Simulation summary

Task: estimate the hybrid DFT (HSE06) result for BaCa5O6 (C2/m, #12).
Answer: mean atomic volume 15.1 Å3/atom

Task: estimate the MACE-MPA-0 (machine-learned potential) result for MgHg2ZnTe4 (I-4).
Answer: formation energy from the elements -0.43 eV atom⁻¹

Q: What does rVV10 give for C14H4Br10 (P-1) (at 2 GPa)?
A: The calculated band gap Eg is 2.09 eV.

Q: What does hybrid DFT (HSE06) give for lead(II) oxalate (PbC2O4) (C2/c, #15) (lattice parameters set to SnC2O4 values)?
A: The calculated minimum direct band gap is 4.394 eV.